Calculated properties

Compound	Space group	Case	Functional	Result	expt.
CoPt	P-1	-	DFT-PBEsol	average DOS within approximately ±0.4 eV of the Fermi level 1.125 states/eV per atom; spin polarization near EF -52.54 %; highest spin moment of any atom 1.867 Bohr magnetons	CoPt (CuAuI type, P4/mmm): ordered moment 1.6 μB (for Co, ordered)
MoPt2-type WPt₂	-	silicon-for-tungsten substitution (Si_W), 1 in 9	OFR2	average DOS within approximately ±0.4 eV of the Fermi level 0.507 states/eV per atom	-
AlB2-type ScB2	P6/mmm	Ga substituting for Sc, 5.56% Ga	DFT-HSE06	average DOS within approximately ±0.4 eV of the Fermi level 0.209 states/eV per atom	-
LaCu4Al	Cmmm	-	BEEF-vdW	average DOS within approximately ±0.4 eV of the Fermi level 0.529 states/eV per atom	-
IrGe4	P3121	Ca substituting for Ir, 1 in 6	DFT-r2SCAN	average DOS within approximately ±0.4 eV of the Fermi level 0.287 states/eV per atom	-
Fe₉Co₂Pt	P4/mmm, tetragonal	-	DFT-PBEsol	average DOS within approximately ±0.4 eV of the Fermi level 0.767 states/eV per atom; spin polarization near EF -19.07 %; highest spin moment of any atom 2.725 Bohr magnetons	-
WCrFeAl	F4̄3m, cubic	silicon-for-aluminum substitution (Si_Al), 1 in 8	BEEF-vdW	average DOS within approximately ±0.4 eV of the Fermi level 0.938 states/eV per atom; spin polarization near EF -44.73 %; net μ_spin per cell 6.744 Bohr magnetons; highest spin moment of any atom 0.598 Bohr magnetons	-
D022 TaAl3	I4/mmm	In substituting for Ta, 1 in 9	DFT-PBEsol	average DOS within approximately ±0.4 eV of the Fermi level 0.273 states/eV per atom	-